Relaxed structures from a DFT study of a Ga vacancy near the interface of HfO2 on GaN(0001)

They can include metastable forms and reference structures, such as a clean host or a free molecule. Learned potentials proposed many of the starting structures, and made any amorphous part.

A periodic cell (Ga74H4Hf36N75O73, charge -1), relaxed in HSE06:
262
Lattice="11.4785 0 0 -0.4415 11.47 0 0.3635 -0.1144 23.3649" pbc="T T T"
O 2.992 3.783 0.019
N 10.945 4.768 0.043
N 6.826 0.467 0.073
N 5.983 3.428 0.09
N 10.292 7.955 0.111
N 1.01 10.41 0.098
N 9.12 2.687 0.217
N 7.041 8.693 0.225
N 4.204 9.401 0.189
N 0.77 1.914 0.253
N 4.893 6.476 0.284
N 1.894 7.362 0.306
N 9.435 11.046 0.29
N 3.791 1.023 0.367
N 8.099 5.721 0.374
Ga 4.592 4.621 0.715
Ga 8.854 9.174 0.691
Ga 2.85 10.659 0.736
Ga 8.578 0.939 0.804
Ga 7.695 3.866 0.841
Ga 0.564 8.581 0.763
Ga 5.903 10.116 0.8
Ga 0.204 0.158 0.906
Ga 5.52 1.697 0.858
Ga 9.953 6.206 0.86
Ga 2.458 2.27 1.023
Ga 10.882 3.078 0.969
Ga 6.705 6.949 0.959
Ga 3.565 7.698 1.036
N 4.541 4.643 2.725
N 8.94 9.245 2.711
N 2.789 10.76 2.748
N 0.139 0.096 2.829
N 8.541 0.857 2.766
N 5.464 1.621 2.801
N 7.66 3.9 2.809
N 9.863 6.191 2.801
N 0.543 8.53 2.757
N 5.876 10.068 2.783
N 2.386 2.36 2.909
N 10.761 3.131 2.881
N 6.74 6.943 2.879
N 3.651 7.731 2.928
N 1.455 5.419 2.956
Ga 6.786 0.349 3.418
Ga 3.708 1.054 3.427
Ga 8.98 2.628 3.435
Ga 5.874 3.414 3.405
Ga 2.769 4.203 3.421
Ga 11.217 4.938 3.444
Ga 8.101 5.682 3.436
Ga 4.961 6.413 3.432
Ga 1.832 7.186 3.387
Ga 10.273 7.998 3.384
Ga 7.186 8.761 3.39
Ga 4.119 9.525 3.424
Ga 1.03 10.266 3.411
Ga 9.395 11.013 3.382
Ga 0.597 1.864 3.486
N 6.76 0.326 5.372
N 3.671 1.066 5.377
N 0.559 1.852 5.423
N 8.953 2.61 5.397
N 5.867 3.39 5.365
N 2.787 4.14 5.414
N 11.124 4.91 5.432
N 8.064 5.682 5.395
N 4.966 6.434 5.39
N 1.86 7.233 5.399
N 10.255 7.979 5.359
N 7.179 8.744 5.363
N 4.103 9.507 5.381
N 1.001 10.267 5.374
N 9.385 11.019 5.35
Ga 0.107 0.058 5.987
Ga 8.519 0.822 6.001
Ga 5.434 1.599 5.972
Ga 2.343 2.356 5.977
Ga 10.71 3.134 6.029
Ga 7.629 3.895 5.995
Ga 4.539 4.654 5.998
Ga 1.434 5.428 5.956
Ga 9.825 6.201 6.013
Ga 6.729 6.962 5.99
Ga 3.628 7.718 5.973
Ga 0.537 8.481 5.996
Ga 8.938 9.243 6
Ga 5.861 10.012 5.992
Ga 2.769 10.759 5.994
N 11.566 0.052 7.942
N 5.418 1.586 7.92
N 2.312 2.338 7.929
N 4.531 4.652 7.946
N 3.615 7.71 7.947
N 5.838 10 7.948
N 2.751 10.752 7.944
N 8.498 0.808 7.963
N 10.691 3.116 8.008
N 7.614 3.887 7.957
N 1.409 5.41 7.961
N 9.798 6.195 7.978
N 6.71 6.962 7.963
N 0.51 8.467 7.963
N 8.923 9.242 7.964
Ga 3.651 1.074 8.518
Ga 5.84 3.365 8.543
Ga 2.755 4.129 8.501
Ga 0.973 10.251 8.54
Ga 6.722 0.305 8.565
Ga 0.555 1.821 8.556
Ga 8.911 2.59 8.574
Ga 11.114 4.925 8.587
Ga 8.031 5.684 8.574
Ga 4.935 6.443 8.563
Ga 1.847 7.199 8.556
Ga 10.225 7.969 8.626
Ga 7.161 8.746 8.605
Ga 4.078 9.481 8.571
Ga 9.38 11.007 8.612
N 3.649 1.072 10.448
N 2.764 4.101 10.449
N 6.708 0.3 10.514
N 0.56 1.81 10.527
N 5.822 3.356 10.486
N 7.992 5.68 10.532
N 4.887 6.436 10.528
N 1.809 7.178 10.545
N 4.057 9.476 10.535
N 0.966 10.243 10.477
N 8.878 2.571 10.56
N 11.081 4.914 10.595
N 10.204 7.962 10.59
N 7.136 8.761 10.563
N 9.385 11.008 10.577
Ga 2.347 2.325 11.044
Ga 10.682 3.086 11.025
Ga 1.431 5.343 11.028
Ga 2.729 10.774 11.047
Ga 8.457 0.748 11.138
Ga 5.393 1.58 11.139
Ga 7.556 3.893 11.073
Ga 4.511 4.628 11.078
Ga 6.669 6.979 11.101
Ga 0.492 8.498 11.104
Ga 11.597 0.015 11.193
Ga 3.563 7.714 11.166
Ga 5.799 10.03 11.199
Ga 9.722 6.201 11.27
Ga 8.896 9.236 11.319
O 5.298 1.458 12.939
O 10.59 2.747 12.854
O 1.813 5.221 12.864
O 6.355 6.989 12.929
H 8.846 9.336 12.874
O 2.592 10.978 12.853
O 2.392 2.41 12.953
O 7.516 3.858 12.968
O 4.62 4.444 12.966
O 0.652 8.59 12.989
O 0.377 -0.022 13.054
O 8.314 0.677 13.063
O 9.378 6.308 13.067
O 3.367 7.853 13.053
O 5.688 10.087 13.078
Hf 8.802 2.556 13.835
Hf 1.497 6.989 13.871
Hf 0.546 1.766 13.992
Hf 3.012 4.016 14.099
Hf 6.259 5.216 14.103
Hf 5.195 8.263 14.069
Hf 3.97 0.759 14.166
Hf 1.324 10.141 14.326
Hf 6.977 11.097 14.594
O 4.79 6.39 14.812
O 11.442 6.036 14.873
O 6.894 9.042 14.931
O 1.948 0.739 15.046
O 9.382 4.026 15.042
Hf 9.387 6.129 14.988
O 10.41 1.588 15.228
O 1.33 3.278 15.167
O 3.163 10.431 15.201
O 2.458 5.68 15.268
O 3.933 2.498 15.416
O 5.657 0.394 15.484
O 7.823 1.777 15.518
O 7.407 6.242 15.459
O 1.6 8.18 15.492
O 6.199 3.979 15.671
O -0.12 10.078 15.702
O 8.514 10.685 15.87
O 4.485 8.543 16.045
O 9.598 7.858 16.138
Hf 0.751 4.874 16.378
Hf 3.619 6.855 16.491
Hf 10.674 0.03 16.64
Hf 5.93 2.209 16.645
Hf 7.835 8.785 16.697
Hf 9.179 2.962 16.856
Hf 4.271 10.465 16.938
Hf 2.483 2.09 17.047
O 9.031 5.139 17.148
Hf 0.013 8.463 17.068
O 4.849 5.52 17.17
O 6.266 10.071 17.194
O 2.384 4.229 17.326
O 0.758 1.157 17.372
O 11.09 3.616 17.389
Hf 6.868 5.28 17.477
O 0.152 6.367 17.608
O 3.466 0.473 17.77
O 7.367 3.189 17.761
O 7.091 7.287 17.917
O 9.753 1.34 17.978
O 10.421 9.986 18.032
O 4.439 2.823 18.081
O 1.57 8.916 18.13
O 5.925 0.693 18.209
O 3.078 6.672 18.475
O 8.078 9.453 18.746
Hf 3.708 4.724 18.803
Hf 10.1 5.512 18.823
O 4.32 9.57 18.766
Hf 11.501 2.109 19.105
O 2.022 2.565 19.16
O 9.915 7.49 19.231
Hf 6.286 10.417 19.233
O 5.646 4.927 19.312
O 8.045 5.405 19.391
Hf 4.418 1.31 19.604
Hf 2.793 8.464 19.603
O 10.331 3.713 19.652
Hf 7.827 7.523 19.865
Hf 9.619 10.302 19.902
O 11.474 0.31 20.05
O 8.342 0.031 20.401
O 6.275 8.78 20.463
O 5.716 2.595 20.634
O 5.703 0.093 20.688
O 1.192 7.361 20.748
O 2.49 10.107 20.668
Hf 6.796 4.433 20.807
O 3.033 4.617 20.755
O 9.956 5.769 21.129
O 3.88 7.405 21.11
O 8.943 8.725 21.134
O 11.216 9.631 21.074
O 2.953 1.267 21.188
O 11.664 2.43 21.217
O 8.253 3.083 21.18
Hf 10.715 7.665 21.333
O 6.851 6.414 21.397
Hf 1.112 11.096 21.427
Hf 7.169 1.278 21.472
Hf 2.023 3.095 21.699
Hf 10.243 3.775 21.738
Hf 2.291 6.244 21.977
Hf 5.529 7.915 22.116
N 0.816 4.792 22.364
H 9.827 10.963 22.641
H 4.048 1.011 22.721
H 8.434 5.783 22.736

A periodic cell (Ga74H4Hf36N75O73, charge -1), relaxed in HSE06:
262
Lattice="11.4785 0 0 -0.4415 11.47 0 0.3635 -0.1144 23.3649" pbc="T T T"
O 2.992 3.782 0.019
N 10.944 4.77 0.043
N 6.826 0.467 0.072
N 5.982 3.428 0.091
N 10.292 7.955 0.11
N 1.01 10.411 0.098
N 9.12 2.688 0.216
N 7.041 8.694 0.225
N 4.204 9.402 0.189
N 0.77 1.915 0.254
N 4.893 6.477 0.283
N 1.894 7.362 0.305
N 9.435 11.047 0.29
N 3.791 1.023 0.367
N 8.098 5.722 0.373
Ga 4.592 4.622 0.715
Ga 8.854 9.175 0.691
Ga 2.85 10.659 0.736
Ga 8.577 0.94 0.803
Ga 7.694 3.867 0.841
Ga 0.564 8.581 0.763
Ga 5.902 10.117 0.8
Ga 0.204 0.159 0.906
Ga 5.52 1.697 0.858
Ga 9.951 6.206 0.859
Ga 2.458 2.27 1.024
Ga 10.881 3.079 0.969
Ga 6.704 6.95 0.959
Ga 3.565 7.699 1.036
N 4.541 4.643 2.725
N 8.94 9.246 2.711
N 2.788 10.761 2.748
N 0.139 0.097 2.828
N 8.541 0.858 2.765
N 5.464 1.621 2.801
N 7.66 3.901 2.809
N 9.863 6.191 2.8
N 0.542 8.531 2.756
N 5.876 10.069 2.783
N 2.386 2.36 2.91
N 10.76 3.131 2.881
N 6.74 6.944 2.879
N 3.65 7.732 2.927
N 1.455 5.42 2.956
Ga 6.786 0.35 3.418
Ga 3.708 1.054 3.428
Ga 8.98 2.629 3.435
Ga 5.874 3.415 3.405
Ga 2.769 4.204 3.421
Ga 11.217 4.939 3.444
Ga 8.1 5.683 3.436
Ga 4.96 6.414 3.432
Ga 1.831 7.186 3.387
Ga 10.273 7.998 3.384
Ga 7.186 8.762 3.39
Ga 4.119 9.525 3.424
Ga 1.029 10.267 3.41
Ga 9.394 11.014 3.381
Ga 0.597 1.865 3.486
N 6.76 0.326 5.372
N 3.67 1.067 5.377
N 0.558 1.853 5.423
N 8.952 2.61 5.397
N 5.867 3.39 5.365
N 2.786 4.14 5.414
N 11.123 4.91 5.432
N 8.064 5.683 5.395
N 4.966 6.434 5.39
N 1.859 7.233 5.398
N 10.254 7.98 5.359
N 7.179 8.745 5.363
N 4.103 9.508 5.381
N 1.001 10.268 5.374
N 9.385 11.019 5.35
Ga 0.107 0.058 5.987
Ga 8.518 0.823 6.001
Ga 5.434 1.599 5.972
Ga 2.343 2.356 5.977
Ga 10.709 3.135 6.029
Ga 7.629 3.895 5.995
Ga 4.539 4.655 5.998
Ga 1.434 5.429 5.956
Ga 9.825 6.201 6.013
Ga 6.729 6.963 5.99
Ga 3.628 7.718 5.973
Ga 0.536 8.481 5.996
Ga 8.938 9.244 6
Ga 5.861 10.012 5.992
Ga 2.769 10.759 5.994
N 11.566 0.053 7.942
N 5.418 1.586 7.92
N 2.312 2.338 7.929
N 4.53 4.653 7.946
N 3.614 7.71 7.947
N 5.838 10.001 7.948
N 2.751 10.752 7.944
N 8.498 0.808 7.963
N 10.691 3.116 8.008
N 7.614 3.887 7.957
N 1.408 5.411 7.961
N 9.797 6.196 7.978
N 6.71 6.962 7.963
N 0.509 8.467 7.963
N 8.923 9.242 7.964
Ga 3.651 1.074 8.518
Ga 5.84 3.366 8.542
Ga 2.755 4.13 8.501
Ga 0.973 10.251 8.54
Ga 6.722 0.305 8.565
Ga 0.555 1.821 8.556
Ga 8.911 2.591 8.575
Ga 11.114 4.925 8.587
Ga 8.031 5.684 8.574
Ga 4.934 6.443 8.563
Ga 1.847 7.2 8.556
Ga 10.225 7.97 8.626
Ga 7.161 8.747 8.605
Ga 4.078 9.481 8.571
Ga 9.379 11.008 8.612
N 3.649 1.072 10.447
N 2.764 4.101 10.449
N 6.708 0.301 10.514
N 0.56 1.81 10.527
N 5.821 3.356 10.486
N 7.991 5.681 10.532
N 4.886 6.436 10.527
N 1.809 7.179 10.545
N 4.057 9.477 10.535
N 0.965 10.243 10.477
N 8.878 2.572 10.56
N 11.081 4.915 10.595
N 10.204 7.962 10.59
N 7.136 8.762 10.562
N 9.385 11.009 10.577
Ga 2.347 2.326 11.043
Ga 10.682 3.087 11.025
Ga 1.431 5.343 11.027
Ga 2.729 10.774 11.046
Ga 8.457 0.748 11.138
Ga 5.393 1.58 11.139
Ga 7.556 3.893 11.073
Ga 4.51 4.628 11.077
Ga 6.669 6.979 11.101
Ga 0.492 8.499 11.104
Ga 11.597 0.015 11.193
Ga 3.563 7.715 11.165
Ga 5.798 10.031 11.199
Ga 9.722 6.202 11.27
Ga 8.896 9.236 11.319
O 5.298 1.459 12.938
O 10.59 2.747 12.854
O 1.813 5.221 12.864
O 6.355 6.99 12.928
H 8.846 9.336 12.874
O 2.591 10.979 12.851
O 2.392 2.41 12.952
O 7.516 3.859 12.968
O 4.62 4.445 12.965
O 0.652 8.591 12.989
O 0.377 -0.022 13.053
O 8.314 0.677 13.063
O 9.377 6.308 13.067
O 3.367 7.854 13.052
O 5.687 10.088 13.077
Hf 8.802 2.556 13.834
Hf 1.497 6.989 13.87
Hf 0.546 1.765 13.991
Hf 3.013 4.016 14.099
Hf 6.259 5.217 14.103
Hf 5.194 8.264 14.069
Hf 3.97 0.759 14.165
Hf 1.324 10.141 14.325
Hf 6.977 11.097 14.593
O 4.79 6.391 14.811
O 11.442 6.037 14.872
O 6.894 9.043 14.929
O 1.949 0.739 15.045
O 9.382 4.026 15.041
Hf 9.387 6.129 14.987
O 10.41 1.588 15.227
O 1.33 3.277 15.166
O 3.165 10.431 15.199
O 2.458 5.68 15.266
O 3.934 2.499 15.414
O 5.657 0.394 15.482
O 7.823 1.777 15.517
O 7.407 6.245 15.458
O 1.601 8.18 15.491
O 6.2 3.98 15.67
O -0.119 10.079 15.701
O 8.515 10.684 15.868
O 4.485 8.543 16.045
O 9.599 7.858 16.137
Hf 0.75 4.874 16.376
Hf 3.618 6.855 16.49
Hf 10.674 0.03 16.639
Hf 5.93 2.209 16.643
Hf 7.835 8.784 16.695
Hf 9.178 2.962 16.855
Hf 4.272 10.466 16.936
Hf 2.482 2.089 17.044
O 9.031 5.139 17.146
Hf 0.013 8.463 17.066
O 4.848 5.52 17.168
O 6.267 10.071 17.192
O 2.384 4.229 17.324
O 0.758 1.157 17.37
O 11.089 3.616 17.388
Hf 6.867 5.281 17.475
O 0.152 6.367 17.607
O 3.466 0.473 17.768
O 7.367 3.189 17.76
O 7.09 7.287 17.916
O 9.753 1.339 17.976
O 10.421 9.986 18.031
O 4.44 2.823 18.079
O 1.569 8.916 18.13
O 5.924 0.693 18.206
O 3.078 6.672 18.475
O 8.078 9.453 18.744
Hf 3.707 4.724 18.802
Hf 10.1 5.512 18.821
O 4.321 9.57 18.764
Hf 11.502 2.109 19.103
O 2.024 2.564 19.157
O 9.915 7.489 19.23
Hf 6.286 10.417 19.23
O 5.645 4.927 19.31
O 8.045 5.405 19.389
Hf 4.417 1.311 19.601
Hf 2.794 8.464 19.601
O 10.331 3.713 19.651
Hf 7.827 7.523 19.863
Hf 9.619 10.302 19.9
O 11.475 0.311 20.049
O 8.342 0.031 20.4
O 6.276 8.781 20.462
O 5.716 2.595 20.631
O 5.702 0.093 20.685
O 1.192 7.361 20.747
O 2.49 10.107 20.667
Hf 6.797 4.433 20.805
O 3.033 4.617 20.754
O 9.957 5.769 21.128
O 3.88 7.405 21.11
O 8.942 8.726 21.132
O 11.216 9.632 21.073
O 2.952 1.268 21.186
O 11.666 2.431 21.215
O 8.253 3.083 21.179
Hf 10.715 7.665 21.331
O 6.852 6.414 21.396
Hf 1.113 11.095 21.426
Hf 7.168 1.278 21.47
Hf 2.024 3.096 21.7
Hf 10.243 3.775 21.737
Hf 2.292 6.245 21.976
Hf 5.529 7.915 22.115
N 0.817 4.792 22.364
H 9.826 10.964 22.64
H 4.047 1.012 22.721
H 8.429 5.784 22.736

A periodic cell (Ga74H4Hf36N75O73, charge -2, net moment 1 μB), relaxed in HSE06:
262
Lattice="11.4785 0 0 -0.4415 11.47 0 0.3635 -0.1144 23.3649" pbc="T T T"
N 5.817 3.52 0.033
N 9.041 2.728 0.086
N 0.996 10.39 0.127
N 6.774 0.488 0.189
N 0.689 1.859 0.156
N 10.264 7.989 0.17
N 8.068 5.776 0.345
N 7.053 8.754 0.273
N 4.179 9.483 0.283
N 3.699 1.126 0.357
N 4.935 6.55 0.385
N 9.389 11.084 0.367
N 1.873 7.319 0.539
Ga 7.62 3.92 0.727
Ga 4.404 4.727 0.727
Ga 8.561 0.998 0.824
Ga 5.441 1.765 0.844
Ga 10.839 3.145 0.772
Ga 9.911 6.207 0.825
Ga 0.502 8.636 0.836
Ga 8.855 9.217 0.774
Ga 2.806 10.742 0.784
Ga 0.174 0.165 0.925
Ga 2.332 2.44 0.937
Ga 5.888 10.154 0.901
Ga 6.723 6.995 1.022
Ga 3.624 7.783 1.085
N 10.737 3.183 2.748
N 7.619 3.93 2.738
N 4.498 4.69 2.737
N 0.117 0.127 2.847
N 8.523 0.903 2.781
N 5.424 1.668 2.787
N 9.84 6.213 2.778
N 0.519 8.57 2.81
N 8.924 9.273 2.773
N 2.761 10.809 2.781
N 2.332 2.422 2.85
N 1.437 5.503 2.875
N 6.738 6.981 2.929
N 5.866 10.098 2.854
N 3.64 7.782 2.978
Ga 6.76 0.407 3.427
Ga 3.655 1.123 3.406
Ga 0.55 1.919 3.441
Ga 8.967 2.686 3.39
Ga 5.846 3.456 3.389
Ga 2.731 4.247 3.408
Ga 11.196 4.965 3.397
Ga 8.085 5.691 3.433
Ga 1.825 7.246 3.441
Ga 10.248 8.01 3.416
Ga 1.003 10.314 3.45
Ga 9.373 11.053 3.408
Ga 4.95 6.45 3.455
Ga 7.176 8.792 3.456
Ga 4.098 9.58 3.469
N 6.742 0.35 5.376
N 3.64 1.099 5.359
N 0.53 1.88 5.388
N 8.947 2.636 5.364
N 5.851 3.409 5.351
N 2.753 4.171 5.391
N 11.122 4.926 5.39
N 8.057 5.688 5.391
N 4.955 6.452 5.407
N 1.845 7.246 5.424
N 10.238 7.984 5.384
N 7.167 8.757 5.41
N 4.084 9.532 5.414
N 0.979 10.287 5.402
N 9.368 11.034 5.37
Ga 11.565 0.09 6.003
Ga 8.503 0.848 6.002
Ga 5.409 1.616 5.969
Ga 2.311 2.38 5.969
Ga 10.697 3.157 6.031
Ga 7.618 3.902 5.994
Ga 4.518 4.668 5.996
Ga 1.411 5.442 5.993
Ga 9.816 6.199 6.028
Ga 6.723 6.964 6.017
Ga 3.62 7.735 6.004
Ga 0.516 8.497 6.027
Ga 8.928 9.258 6.036
Ga 5.849 10.033 6.021
Ga 2.75 10.79 6.008
N 5.406 1.568 7.909
N 2.298 2.337 7.914
N 7.615 3.872 7.947
N 4.522 4.641 7.937
N 2.736 10.75 7.946
N 11.553 0.064 7.957
N 8.489 0.803 7.958
N 10.69 3.122 8.007
N 1.395 5.402 7.973
N 9.792 6.178 7.993
N 6.707 6.942 7.982
N 3.607 7.7 7.966
N 0.494 8.462 7.985
N 8.913 9.236 7.995
N 5.829 9.987 7.967
Ga 3.635 1.071 8.525
Ga 5.84 3.346 8.53
Ga 2.751 4.117 8.514
Ga 6.716 0.292 8.584
Ga 0.553 1.829 8.591
Ga 8.914 2.576 8.587
Ga 11.109 4.919 8.642
Ga 8.025 5.659 8.607
Ga 4.929 6.426 8.59
Ga 1.837 7.191 8.581
Ga 7.148 8.727 8.64
Ga 4.062 9.479 8.59
Ga 0.96 10.254 8.556
Ga 9.366 11.008 8.64
Ga 10.208 7.952 8.659
N 3.642 1.043 10.438
N 5.841 3.3 10.448
N 2.778 4.072 10.441
N 6.71 0.244 10.525
N 4.884 6.399 10.549
N 4.034 9.452 10.54
N 0.954 10.229 10.482
N 0.574 1.808 10.559
N 8.903 2.521 10.55
N 7.986 5.621 10.558
N 1.799 7.153 10.551
N 10.184 7.924 10.62
N 7.124 8.71 10.591
N 9.376 10.986 10.604
N 11.095 4.902 10.654
Ga 5.39 1.539 11.132
Ga 2.383 2.311 11.106
Ga 10.679 3.068 11.081
Ga 7.567 3.811 11.091
Ga 4.533 4.567 11.088
Ga 1.473 5.31 11.079
Ga 0.48 8.48 11.105
Ga 2.72 10.758 11.083
Ga 11.595 0.005 11.209
Ga 8.439 0.718 11.191
Ga 6.667 6.926 11.159
Ga 3.555 7.688 11.171
Ga 5.772 9.972 11.242
Ga 9.694 6.168 11.346
Ga 8.88 9.209 11.342
O 5.307 1.287 12.902
O 10.602 2.764 12.908
O 4.795 4.191 12.892
O 2.031 5.233 12.87
H 8.815 9.318 12.9
O 2.564 10.955 12.879
O 2.514 2.39 12.977
O 7.558 3.648 12.955
O 6.369 6.852 12.983
O 3.336 7.823 13.045
O 0.619 8.578 12.966
O 0.386 -0.007 13.057
O 8.253 0.608 13.116
O 9.223 6.276 13.12
O 5.641 9.887 13.094
Hf 0.691 1.822 13.937
Hf 1.448 6.947 13.867
Hf 8.871 2.413 13.985
Hf 6.403 5.045 14.059
Hf 3.984 0.749 14.205
Hf 5.03 7.929 14.19
Hf 3.28 4.202 14.257
Hf 1.261 10.13 14.318
Hf 6.812 10.907 14.536
O 4.667 5.95 14.594
O 11.38 5.909 14.66
O 6.699 8.877 14.982
O 1.937 0.738 15.101
O 1.464 3.331 15.081
O 9.102 4.051 15.094
Hf 9.4 6.126 15.073
O 10.492 1.562 15.178
O 3.119 10.378 15.215
O 2.341 5.739 15.33
O 5.733 0.457 15.395
O 3.934 2.455 15.444
O 1.423 8.211 15.414
O 7.387 6.212 15.615
O 7.933 1.834 15.737
O 6.035 3.973 15.696
O 11.312 10.112 15.741
O 8.357 10.575 15.902
O 4.181 8.157 16.067
Hf 0.616 4.753 16.285
O 9.606 7.841 16.333
Hf 10.573 0.057 16.608
Hf 6.017 2.13 16.662
Hf 7.677 8.675 16.686
O 10.031 5.163 16.928
Hf 2.901 6.876 16.926
Hf 2.451 2.02 17.033
Hf 9.238 3.105 17.017
Hf 3.793 10.004 17.102
Hf 0.061 8.542 17.167
O 5.851 9.946 17.17
O 11.375 3.185 17.265
O 4.454 5.576 17.259
O 2.277 4.22 17.409
Hf 6.408 5.352 17.406
O 0.691 6.497 17.361
O 0.817 0.9 17.491
O 3.601 0.452 17.749
O 7.421 3.526 17.71
O 2.144 8.771 17.778
O 6.604 7.37 17.887
O 9.729 1.339 18.008
O 4.502 2.851 18.011
O 10.427 10.059 18.065
O 6.15 0.832 18.332
O 7.941 9.433 18.62
Hf 10.388 5.841 18.824
O 8.471 5.998 18.831
O 2.924 6.529 18.94
Hf 3.554 4.557 18.987
Hf 11.504 2.097 19.055
O 4.232 9.514 19.094
Hf 6.125 10.387 19.123
O 2.119 2.48 19.18
O 11.03 7.781 19.162
O 10.225 3.803 19.389
O 5.651 5.024 19.375
Hf 4.549 1.47 19.576
Hf 7.47 7.457 19.779
Hf 9.539 10.236 19.846
Hf 2.793 8.248 19.959
O 11.343 0.368 20.156
O 1.735 9.855 20.334
O 6.367 2.372 20.424
O 7.922 11.359 20.409
O 4.171 3.289 20.64
O 6.292 8.929 20.601
O 8.981 8.374 20.685
O 5.625 0.006 20.774
O 2.139 4.785 20.787
O 10.322 5.873 20.949
O 2.948 0.959 21.094
O 0.251 2.756 21.091
Hf 6.257 4.253 21.147
O 8.164 3.924 21.328
Hf 10.872 7.81 21.35
O 6.738 6.399 21.351
O 1.315 7.3 21.409
O 3.942 7.546 21.369
Hf 0.932 11.106 21.423
Hf 7.157 0.939 21.488
Hf 2.265 2.863 21.45
Hf 10.124 3.949 21.516
O 10.779 9.819 21.455
Hf 5.608 7.989 22.209
Hf 1.755 5.616 22.613
H 3.991 0.999 22.703
H 8.3 5.809 22.709
H 9.822 10.92 22.719
N 11.4 4.787 23.249
N 3.035 3.97 23.302
